First-principles data

InTe-II, Se at the Te position, 1 in 16 | DFT-PBE | substitution energy E_sub: -0.18 eV
AgCuF4 (P2_1/c, No. 14), two-dimensional structure, 1 layer | MS2 | electron affinity χ: 7.05 eV